DFT results

| Compound | Symmetry | System | experiment | Theory | Remark | Heat of formation [eV per atom] |
|---|---|---|---|---|---|---|
| Na₂SO₃ | P2₁/c, No. 14 | - | Na2SO3 (P-3): formation enthalpy = -1100.8 kJ/mol (298 K) | r²SCAN | - | -1.87 |
| MgCa₂AsN | P4/mmm, No. 123 | - | - | optB86b-vdW | - | -1.12 |
| Ti₅As₃ | P6₃/mcm, No. 193 | - | - | SOGGA | - | -0.98 |
| ZnAuI₃ | C2/m, No. 12 | - | - | rev-vdW-DF2 | doubtful: the cell's symmetry or starting geometry may have kept it from a lower structure | -0.42 |
| B₄NP₂Sb | Pm, No. 6 | - | - | HSE06 | doubtful: it includes the strain energy of another functional's geometry | 0.15 |
| Si2CGe | C2/m | - | - | LDA | doubtful: it includes the strain energy of another functional's geometry | 1.00 |
| Sc₄P₂Se₃ | C2/m, No. 12 | - | - | revTPSS | doubtful: it includes the strain energy of another functional's geometry | -1.53 |
| PtW₂Ta | Fm3̄m, No. 225 | - | - | BEEF-vdW | - | 0.21 |
| Cd₄SeSPo₂ | Ama2, No. 40 | - | - | PBEsol | - | -0.36 |
| Hf₆NO | P3̄, No. 147 | - | - | MACE-MPA-0 (machine-learned potential) | - | -1.22 |
| CdZnAg₂La₂ | P3̄m1, No. 164 | - | - | r²SCAN | - | -0.34 |
| Ba₄TeSI₂ | P1̄, No. 2 | - | - | r²SCAN | - | -1.97 |
| Ga₄In₃N₆As | Cm, No. 8 | - | - | PET-OMat-S (machine-learned potential) | - | -0.17 |
| Mo₂Ba₂NO₅ | P4/mmm, No. 123 | - | - | PBEsol | - | -2.29 |
| Al₅PAs₃Sb | C2, No. 5 | C2 ordering, 50% unlike pairs | - | HSE06 | - | -0.55 |
| In₂LiS₃I | Cm, No. 8 | - | - | LDA | doubtful: it includes the strain energy of another functional's geometry | -0.86 |